Calculated properties

1. monoclinic hafnium dioxide [P2_1/c], osmium at the hafnium position (OsHf), net spin 1 μB at charge -3 and 0 μB at charge -4, in a metastable form at charge -3: HSE06 (remark: one charge is never the lowest (negative U)) transition level above valence band (-3/-4) 4.31 eV, transition level below conduction band (-3/-4) 1.41 eV
2. interstitial Ru atom in a-SiOₓ (x = 1.5), mean over cells' lowest sites: HSE06 on r2SCAN geometries (remark: not checked against measurements; the glass is a bond-switching model) transition level above valence band (+2/+1) 0.15 eV, transition level above valence band (+1/0) 0.85 eV, transition level above valence band (0/-1) 3.01 eV
3. In on Bi's site in free-standing monolayer BiOCl: HSE06 (remark: no stable state was found at the charge between them; such values missed their lab check) transition level above valence band (+2/0) 0.32 eV, transition level below conduction band (+2/0) 3.45 eV, transition level relative to the vacuum level (+2/0) -7.86 eV
4. alpha-Al2O3 [R-3c], interstitial Mo, in its lowest form at each charge: DD-r2SCAN (remark: not checked against measurements) transition level above valence band (+1/0) 7.26 eV, pressure coefficient of the transition level's height above the valence band (+1/0) -1 meV/GPa, pressure coefficient of the transition level's depth below the conduction band (+1/0) 51 meV/GPa
5. a vacancy of Se beside a vacancy of Se across the layer in free-standing monolayer 1T-HfSe2: r2SCAN+rVV10 (remark: a shallow level, mostly set by the cell's size; depends on the cell's size; such values missed their lab check) transition level above valence band (+2/+1) 0.47 eV, transition level below conduction band (+2/+1) 0.48 eV, transition level relative to the vacuum level (+2/+1) -5.43 eV, transition level above valence band (+1/0) 0.78 eV, transition level below conduction band (+1/0) 0.18 eV, transition level relative to the vacuum level (+1/0) -5.12 eV
6. wurtzite aluminum nitride, interstitial tungsten atom (W_i): G0W0@r2SCAN + r2SCAN relaxation energies (remark: a lower state may be missing; spin-orbit coupling matters here, and is left out; less sure for a partly filled d or f shell; the host's gap may be too narrow; not converged with the cell's size; not checked against measurements) transition level above valence band (+1/0) 4.13 eV
7. Zn on B's site beside a vacancy of N in free-standing monolayer h-BN: rev-vdW-DF2 (remark: such values missed their lab check) transition level above valence band (0/-1) 3.98 eV, transition level relative to the vacuum level (0/-1) -1.99 eV
8. hexagonal cadmium(II) sulfide, tantalum at the cadmium position (TaCd): DD-RSH-CAM (remark: spin-orbit coupling matters here, and is left out; less sure for a partly filled d or f shell) transition level above valence band (+3/+2) 1.23 eV, transition level below conduction band (+3/+2) 1.58 eV, transition level above valence band (+2/+1) 1.74 eV, transition level below conduction band (+2/+1) 1.07 eV
9. Cl_S in free-standing puckered monolayer SnS: dielectric-dependent range-separated hybrid r2SCAN (remark: the defect holds the carrier little better than the perfect sheet does; an unsure charge correction; such values missed their lab check) transition level above valence band (-1/-2) 3.03 eV, transition level below conduction band (-1/-2) 0.05 eV, transition level relative to the vacuum level (-1/-2) -2.64 eV
10. HfZrO4 [Pc], F on O's site next to interstitial H, an ordered alloy, in its lowest form at each charge: HSE06 (remark: the pair may not be bound; not checked against measurements) transition level above valence band (+2/0) 3.82 eV, pressure coefficient of the transition level's height above the valence band (+2/0) -2 meV/GPa, pressure coefficient of the transition level's depth below the conduction band (+2/0) 12 meV/GPa
11. diamond cubic Si [Fd-3m], C on Si's site next to interstitial Cr, in its lowest form at each charge: HSE06 (remark: the pair may not be bound) transition level above valence band (+1/0) 0.61 eV, pressure coefficient of the transition level's height above the valence band (+1/0) 44 meV/GPa, pressure coefficient of the transition level's depth below the conduction band (+1/0) -61 meV/GPa
12. ZrO2 [Pca21], Cu on Zr's site: HSE06 (remark: less sure for a partly filled d or f shell; the host's gap may be too narrow; this method missed its lab check) transition level above valence band (-2/-3) 3.86 eV, transition level below conduction band (-2/-3) 1.66 eV
13. N on O's site in amorphous In-Ga-Zn oxide (In:Ga:Zn = 5:1:3), at an O site originally bonded to Zn at 2.06 Å, In at 2.09 Å, In at 2.12 Å, In at 2.46 Å: HSE06 (remark: a learned potential made the glass; not checked against measurements, and a related check on crystals missed; one site in one model) transition level above valence band (+1/-1) 1.50 eV
14. Ir on Pt's site beside a vacancy of S in free-standing monolayer 1T-PtS2: r2SCAN+rVV10 (remark: such values missed their lab check) transition level above valence band (+1/0) 0.12 eV, transition level below conduction band (+1/0) 1.94 eV, transition level relative to the vacuum level (+1/0) -6.55 eV, transition level above valence band (0/-1) 1.19 eV, transition level below conduction band (0/-1) 0.88 eV, transition level relative to the vacuum level (0/-1) -5.49 eV
15. vacancy of N in free-standing monolayer ZrNCl (β): HSE06 (remark: a shallow level, mostly set by the cell's size; depends on the cell's size; such values missed their lab check) transition level above valence band (+1/0) 2.52 eV, transition level below conduction band (+1/0) 0.37 eV, transition level relative to the vacuum level (+1/0) -4.91 eV
16. C [Fd-3m], Ni on C's site, net spin 0 μB at charge +2 and 1 μB at charge +1: HISS (remark: this method missed its lab check) transition level above valence band (+2/+1) 0.32 eV, transition level below conduction band (+2/+1) 5.69 eV
17. selenium vacancy in free-standing single-layer 2H-WSe2: r2SCAN+rVV10 (remark: such values missed their lab check) transition level above valence band (0/-1) 1.53 eV, transition level below conduction band (0/-1) 0.17 eV, transition level relative to the vacuum level (0/-1) -3.81 eV
18. magnesia (MgO) [Fm-3m], arsenic at the oxygen position (AsO): HSE06 (remark: an unsure finite-size correction; a charge may not be stable; the host's gap may be too narrow; not checked against measurements) transition level above valence band (+5/+4) 0.96 eV, transition level below conduction band (+5/+4) 5.58 eV
19. ordered In0.125Al0.875N [Cm], boron at the nitrogen position (BN), an ordered alloy, on the 2a site with 4 Al neighbours at a mean 1.94 Å: HSE06 (remark: the host's gap may be too narrow) transition level above valence band (+4/+1) 1.38 eV, transition level below conduction band (+4/+1) 3.17 eV, transition level above valence band (+1/0) 1.81 eV, transition level below conduction band (+1/0) 2.74 eV, transition level above valence band (0/-1) 2.56 eV, transition level below conduction band (0/-1) 1.99 eV
20. wurtzite GaN [P63mc], P on N's site next to a vacancy of N, in its lowest form at each charge: r2SCAN (remark: its two charges lie on unlike sites or axes; not checked against measurements) transition level above valence band (+1/0) 2.12 eV, pressure coefficient of the transition level's height above the valence band (+1/0) -9 meV/GPa, pressure coefficient of the transition level's depth below the conduction band (+1/0) 45 meV/GPa
21. rhombohedral germanium monotelluride, interstitial lithium atom (Li_i): DD-RSH-CAM + a hydrogenic model with r2SCAN's band mass (remark: a lower state may be missing; spin-orbit coupling matters here, and is left out; this method missed its lab check) transition level above valence band (+1/0) 0.55 eV, transition level below conduction band (+1/0) 0.00 eV
22. Mn substituting for Hf in free-standing monolayer 1T-HfS2: dielectric-dependent range-separated hybrid r2SCAN (remark: the defect holds the carrier little better than the perfect sheet does; such values missed their lab check) transition level above valence band (+2/0) 0.22 eV, transition level below conduction band (+2/0) 2.83 eV, transition level relative to the vacuum level (+2/0) -7.27 eV
23. α-quartz SiO2 [P3221], Sc on Si's site: DD-RSH-CAM (remark: not converged with the cell's size; less sure for a partly filled d or f shell; the carriers may be the host's own; a charge may not be stable; the host's gap may be too wide; this method missed its lab check) transition level above valence band (+3/+2) 1.89 eV, transition level below conduction band (+3/+2) 9.04 eV
24. InGaZnO4 [P2/m], Cr on Ga's site, with its cations ordered, net spin 1 μB at charge +2 and 2 μB at charge +1: HISS (remark: this method missed its lab check) transition level above valence band (+2/+1) 0.49 eV, transition level below conduction band (+2/+1) 3.55 eV
25. bixbyite indium sesquioxide [Ia-3], interstitial fluorine atom (F_i): r2SCAN with HSE06 band edges + a polaron self-interaction correction (remark: a lower state may be missing; the host's gap may be too narrow) transition level above valence band (0/-1) 1.12 eV, transition level below conduction band (0/-1) 1.49 eV
26. zinc-blende boron phosphide, chlorine at the phosphorus position (ClP): r2SCAN with HSE06 band edges transition level above valence band (+2/+1) 0.69 eV, transition level below conduction band (+2/+1) 1.27 eV, transition level above valence band (+1/0) 1.47 eV, transition level below conduction band (+1/0) 0.50 eV
27. (CN)_Te in free-standing monolayer 2H-MoTe2: r2SCAN+rVV10 (remark: such values missed their lab check) transition level above valence band (+1/0) 0.68 eV, transition level below conduction band (+1/0) 0.49 eV, transition level relative to the vacuum level (+1/0) -4.40 eV, transition level above valence band (0/-1) 1.13 eV, transition level below conduction band (0/-1) 0.04 eV, transition level relative to the vacuum level (0/-1) -3.94 eV
28. 4H-silicon carbide [P6_3mc], interstitial phosphorus atom (P_i): HSE06 (remark: a lower state may be missing; the host's gap may be too narrow; this method missed its lab check) transition level above valence band (+3/+1) 1.02 eV, transition level below conduction band (+3/+1) 2.12 eV, transition level above valence band (+1/-1) 2.21 eV, transition level below conduction band (+1/-1) 0.93 eV
29. Re on Mo's site in free-standing monolayer MoS2 (2H) under 2% biaxial tension: r2SCAN+rVV10 with spin–orbit coupling (remark: depends on the cell's size; such values missed their lab check) transition level above valence band (+1/0) 0.79 eV, transition level below conduction band (+1/0) 0.50 eV, transition level relative to the vacuum level (+1/0) -5.22 eV
30. 2H-molybdenum diselenide, aluminum at the molybdenum position (AlMo): G0W0@r2SCAN + r2SCAN+rVV10 relaxation energies (remark: a charge may not be stable; a doubtful quasiparticle; not converged with the cell's size; not checked against measurements) transition level above valence band (-2/-3) 1.42 eV
31. ZnTe [F-43m], interstitial Cr: r2SCAN+rVV10 with HSE06 band edges (remark: a lower state may be missing; the guest may have taken a host atom's site; spin-orbit coupling matters here, and is left out; less sure for a partly filled d or f shell) transition level above valence band (+1/0) 1.68 eV, transition level below conduction band (+1/0) 0.64 eV
32. excess Co atom in non-crystalline HfSiO4, mean over cells' lowest sites: PBEsol on r2SCAN geometries (remark: not checked against measurements; a learned potential made the glass) transition level above valence band (+2/+1) 1.99 eV